Computed values

We ran r2SCAN+rVV10 on a shorted FeCAP made of (001)-oriented Pca21 Hf0.5Zr0.5O2 and Rh(110) electrodes (8 cation planes thick, ordered alloy, fcc Rh strained to fit the film, abrupt single-domain model, polarization counted from cubic fluorite, polarized from bottom to top, with one O moved from the film's outermost layer into the electrode at the top interface, one per 79 Å², neutral cell, planes counted from the interface that the polarization points away from) (remark: not checked against measurements) and found that its layer-averaged cation Bader charge (cation layer 7) is 2.66 e and its layer-averaged cation Bader charge (cation layer 8) is 2.38 e.
When a shorted capacitor of wurtzite GaN (0001) between Ti-ended TiB2(0001) electrodes (8 cation planes thick, AlB2-type TiB2 strained to fit the film, abrupt single-domain model, planes counted from the interface that the polarization points away from) is calculated with r2SCAN+rVV10 (remark: not checked against measurements; the electrode is strained by up to 5.2%), the layer-averaged cation Bader charge (cation layer 7) is 1.26 e and the layer-averaged cation Bader charge (cation layer 8) is 0.89 e.
When a shorted FeCAP made of (001)-oriented Pca21 Hf0.5Zr0.5O2 and Mo(110) electrodes (8 cation planes thick, ordered alloy, at +2% biaxial strain, bcc Mo strained to fit the film, abrupt single-domain model, polarization counted from cubic fluorite, planes counted from the interface that the polarization points away from) is calculated with r2SCAN+rVV10 (remark: not checked against measurements), the layer-averaged cation Bader charge (cation layer 7) is 2.66 e and the layer-averaged cation Bader charge (cation layer 8) is 2.27 e.
We ran r2SCAN+rVV10 on the short-circuited Ru/wz-Al0.86Sc0.14N/Ru heterostructure with all layers (0001)-oriented (8 cation planes thick, ordered alloy with zigzag chains of the rarer cation, hcp Ru strained to fit the film, abrupt single-domain model, planes counted from the interface that the polarization points away from) (remark: not checked against measurements) and found that its layer-averaged cation Bader charge (cation layer 7) is 2.32 e and its layer-averaged cation Bader charge (cation layer 8) is 2.20 e.
We ran r2SCAN+rVV10 on a short-circuited TiC(111)/Al0.67Sc0.33N(0001)/TiC(111) capacitor with a wurtzite film and C-terminated electrodes (8 cation planes thick, ordered alloy with zigzag chains of the rarer cation, rock-salt TiC strained to fit the film, single domain, planes counted from the interface that the polarization points away from) (remark: not checked against measurements; the electrode is strained by up to 7.1%; an electrode reconstructed; an interface reacted) and found that its layer-averaged cation Bader charge (cation layer 7) is 2.22 e and its layer-averaged cation Bader charge (cation layer 8) is 2.22 e.
We ran r2SCAN+rVV10 on a BaTiO3(001) thin-film capacitor (polar tetragonal P4mm phase) with TiN(001) electrodes at zero bias (short circuit) (17 cation planes thick, ending in BaO, rock-salt TiN strained to fit the film, abrupt single-domain model, planes counted from the interface that the polarization points away from) (remark: not checked against measurements; the electrode is strained by up to 6.1%) and found that its layer-averaged cation Bader charge (cation layer 7) is 1.56 e, its layer-averaged cation Bader charge (cation layer 8) is 2.28 e, its layer-averaged cation Bader charge (cation layer 9) is 1.56 e, its layer-averaged cation Bader charge (cation layer 10) is 2.28 e, its layer-averaged cation Bader charge (cation layer 11) is 1.56 e and its layer-averaged cation Bader charge (cation layer 12) is 2.28 e.
When a P4mm PbTiO3(001) slab between two RuO2-terminated SrRuO3(001) electrodes held at the same potential (9 cation planes thick, ending in PbO, cubic perovskite SrRuO3 strained to fit the film, abrupt single-domain model, planes counted from the interface that the polarization points away from) is calculated with r2SCAN+rVV10 (remark: not checked against measurements), the layer-averaged cation Bader charge (cation layer 7) is 1.44 e, the layer-averaged cation Bader charge (cation layer 8) is 2.31 e and the layer-averaged cation Bader charge (cation layer 9) is 1.45 e.
We ran r2SCAN+rVV10 on a P4mm KNbO3(001) slab between two SrO-terminated SrNbO3(001) electrodes held at the same potential (17 cation planes thick, ending in NbO2, cubic perovskite SrNbO3 strained to fit the film, abrupt single-domain model, planes counted from the interface that the polarization points away from) (remark: not checked against measurements) and found that its layer-averaged cation Bader charge (cation layer 7) is 2.83 e, its layer-averaged cation Bader charge (cation layer 8) is 0.83 e, its layer-averaged cation Bader charge (cation layer 9) is 2.81 e, its layer-averaged cation Bader charge (cation layer 10) is 0.83 e, its layer-averaged cation Bader charge (cation layer 11) is 2.80 e and its layer-averaged cation Bader charge (cation layer 12) is 0.83 e.
When an MFM capacitor of tetragonal (P4mm) PbTiO3 (001) with its Ru-terminated RuAl(001) top and bottom electrodes shorted (17 cation layers, PbO-terminated, CsCl-type RuAl strained to match the film, abrupt interfaces, single domain, layers numbered from the interface the polarization points away from) is calculated with r2SCAN+rVV10 (remark: not checked against measurements; the electrode is strained by up to 8.0%), the layer-averaged cation Bader charge (cation layer 7) is 1.42 e, the layer-averaged cation Bader charge (cation layer 8) is 2.28 e, the layer-averaged cation Bader charge (cation layer 9) is 1.42 e, the layer-averaged cation Bader charge (cation layer 10) is 2.28 e, the layer-averaged cation Bader charge (cation layer 11) is 1.42 e and the layer-averaged cation Bader charge (cation layer 12) is 2.28 e.
We ran r2SCAN+rVV10 on a slab of hexagonal wurtzite Al0.75Sc0.25N(0001) in contact on both sides with the B-terminated surface of short-circuited TiB2(0001) electrodes (8 cation planes thick, ordered alloy with zigzag chains of the rarer cation, AlB2-type TiB2 strained to fit the film, abrupt single-domain model, planes counted from the interface that the polarization points away from) (remark: not checked against measurements; the electrode is strained by up to 6.8%) and found that its layer-averaged cation Bader charge (cation layer 7) is 2.26 e and its layer-averaged cation Bader charge (cation layer 8) is 2.21 e.
When the short-circuited NiSi2/o-HfO2/NiSi2 heterostructure (polar Pca2_1 phase, Si-terminated electrodes, all layers (001)-oriented) (8 cation planes thick, fluorite-type NiSi2 strained to fit the film, abrupt single-domain model, polarization counted from cubic fluorite, planes counted from the interface that the polarization points away from) is calculated with r2SCAN+rVV10 (remark: not checked against measurements; the electrode is strained by up to 6.7%; an electrode reconstructed), the layer-averaged cation Bader charge (cation layer 7) is 2.65 e and the layer-averaged cation Bader charge (cation layer 8) is 2.32 e.
We ran r2SCAN+rVV10 on a shorted capacitor of polar (Pca21) Hf0.5Zr0.5O2 (001) between W(110) electrodes (8 cation planes thick, ordered alloy, bcc W strained to fit the film, abrupt single-domain model, polarization counted from cubic fluorite, with 1/2 O removed and 1/2 N added for each outermost cation at its top interface, polarized toward the top interface, planes counted from the interface that the polarization points away from) (remark: not checked against measurements) and found that its layer-averaged cation Bader charge (cation layer 7) is 2.66 e and its layer-averaged cation Bader charge (cation layer 8) is 2.26 e.
We ran r2SCAN+rVV10 on the short-circuited Pt/BaTiO3/Pt heterostructure (tetragonal P4mm film, all layers (001)-oriented) (17 cation planes thick, ending in TiO2, fcc Pt strained to fit the film, abrupt single-domain model, planes counted from the interface that the polarization points away from) (remark: not checked against measurements) and found that its layer-averaged cation Bader charge (cation layer 7) is 2.30 e, its layer-averaged cation Bader charge (cation layer 8) is 1.56 e, its layer-averaged cation Bader charge (cation layer 9) is 2.30 e, its layer-averaged cation Bader charge (cation layer 10) is 1.56 e, its layer-averaged cation Bader charge (cation layer 11) is 2.30 e and its layer-averaged cation Bader charge (cation layer 12) is 1.56 e.
When a shorted FeCAP made of (001)-oriented Pca21 Hf0.5Zr0.5O2 and Ag(111) electrodes (d = 8 cation planes, ordered cation sublattice, fcc Ag strained to be commensurate with the film, one domain, abrupt junctions, P referred to cubic fluorite and pointing toward higher plane numbers) is calculated with r2SCAN+rVV10 (remark: not checked against measurements), the layer-averaged cation Bader charge (cation layer 7) is 2.67 e and the layer-averaged cation Bader charge (cation layer 8) is 2.49 e.
When a shorted capacitor of wurtzite ZnO (0001) between O-ended RuO2(101) electrodes (8 cation planes thick, rutile RuO2 strained to fit the film, abrupt single-domain model, planes counted from the interface that the polarization points away from) is calculated with r2SCAN+rVV10 (remark: not checked against measurements), the layer-averaged cation Bader charge (cation layer 7) is 1.27 e and the layer-averaged cation Bader charge (cation layer 8) is 1.25 e.
We ran r2SCAN+rVV10 on an IrAl/Hf0.5Zr0.5O2/IrAl capacitor (polar Pca2_1 (001) film, (110) electrodes, short-circuited) (8 cation planes thick, ordered alloy, CsCl-type IrAl strained to fit the film, abrupt single-domain model, polarization counted from cubic fluorite, planes counted from the interface that the polarization points away from) (remark: not checked against measurements) and found that its layer-averaged cation Bader charge (cation layer 7) is 2.67 e and its layer-averaged cation Bader charge (cation layer 8) is 2.44 e.
We ran r2SCAN+rVV10 on a shorted capacitor of tetragonal (P4mm) PbTiO3 (001) between VN(001) electrodes (17 cation planes thick, ending in PbO, rock-salt VN strained to fit the film, abrupt single-domain model, planes counted from the interface that the polarization points away from) (remark: not checked against measurements; the electrode is strained by up to 5.3%) and found that its layer-averaged cation Bader charge (cation layer 7) is 1.42 e, its layer-averaged cation Bader charge (cation layer 8) is 2.28 e, its layer-averaged cation Bader charge (cation layer 9) is 1.43 e, its layer-averaged cation Bader charge (cation layer 10) is 2.28 e, its layer-averaged cation Bader charge (cation layer 11) is 1.43 e and its layer-averaged cation Bader charge (cation layer 12) is 2.28 e.
When a ferroelectric o-phase (Pca21) ZrO2 (001) layer between two grounded N-terminated MoN (0001) contacts (t = 8 cation planes, MoN (NiAs type) strained to film, abrupt, single-domain, P relative to Fm-3m fluorite, planes numbered along +P) is calculated with r2SCAN+rVV10 (remark: not checked against measurements; the electrode is strained by up to 7.6%; an electrode reconstructed), the layer-averaged cation Bader charge (cation layer 7) is 2.68 e and the layer-averaged cation Bader charge (cation layer 8) is 2.61 e.
When a short-circuited metal-insulator-metal stack (metal: Ni(111), insulator: wurtzite AlN(0001)) (film: 8 cation layers, single domain, electrodes: FCC Ni strained to film, interfaces: abrupt, layer numbering: ascending in the direction of P) is calculated with r2SCAN+rVV10 (remark: not checked against measurements), the layer-averaged cation Bader charge (cation layer 7) is 2.40 e and the layer-averaged cation Bader charge (cation layer 8) is 2.31 e.
When a short-circuited TiC(111)/AlN(0001)/TiC(111) capacitor with a wurtzite film and Ti-terminated electrodes (8 cation layers, rock-salt TiC strained to match the film, abrupt interfaces, single domain, layers numbered along the polarization direction) is calculated with r2SCAN+rVV10 (remark: not checked against measurements), the layer-averaged cation Bader charge (cation layer 7) is 2.40 e and the layer-averaged cation Bader charge (cation layer 8) is 1.49 e.
We ran r2SCAN+rVV10 on a PbTiO3(001) thin-film capacitor (polar tetragonal P4mm phase) with TiN(001) electrodes at zero bias (short circuit) (16 cation planes thick, ending in TiO2 below and PbO above, rock-salt TiN strained to fit the film, abrupt single-domain model, polarized away from the top interface, planes counted from the interface that the polarization points away from) (remark: not checked against measurements; the electrode is strained by up to 8.1%) and found that its layer-averaged cation Bader charge (cation layer 7) is 1.42 e, its layer-averaged cation Bader charge (cation layer 8) is 2.28 e, its layer-averaged cation Bader charge (cation layer 9) is 1.43 e, its layer-averaged cation Bader charge (cation layer 10) is 2.28 e, its layer-averaged cation Bader charge (cation layer 11) is 1.43 e and its layer-averaged cation Bader charge (cation layer 12) is 2.27 e.
When a slab of hexagonal wurtzite Al0.67Sc0.33N(0001) in contact on both sides with the W-terminated surface of short-circuited WN(0001) electrodes (8 cation planes thick, ordered alloy with zigzag chains of the rarer cation, NiAs-type WN strained to fit the film, abrupt single-domain model, planes counted from the interface that the polarization points away from) is calculated with r2SCAN+rVV10 (remark: not checked against measurements), the layer-averaged cation Bader charge (cation layer 7) is 2.23 e and the layer-averaged cation Bader charge (cation layer 8) is 2.09 e.
When a shorted capacitor of wurtzite Ga0.67Sc0.33N (0001) between N-ended NbN(111) electrodes (8 cation planes thick, ordered alloy with zigzag chains of the rarer cation, rock-salt NbN strained to fit the film, abrupt single-domain model, planes counted from the interface that the polarization points away from) is calculated with r2SCAN+rVV10 (remark: not checked against measurements; the electrode is strained by up to 6.2%; an electrode reconstructed), the layer-averaged cation Bader charge (cation layer 7) is 1.70 e and the layer-averaged cation Bader charge (cation layer 8) is 1.72 e.
We ran r2SCAN+rVV10 on a short-circuited TiN(111)/Al0.67Sc0.33N(0001)/TiN(111) capacitor with a wurtzite film and Ti-terminated electrodes (10 cation layers thick, ordered alloy with zigzag minority-cation chains, rocksalt TiN strained to match the film, abrupt interfaces, single domain, layers numbered from the interface the polarization points away from) (remark: not checked against measurements; the electrode is strained by up to 5.6%) and found that its layer-averaged cation Bader charge (cation layer 7) is 2.23 e, its layer-averaged cation Bader charge (cation layer 8) is 2.23 e, its layer-averaged cation Bader charge (cation layer 9) is 2.22 e and its layer-averaged cation Bader charge (cation layer 10) is 1.75 e.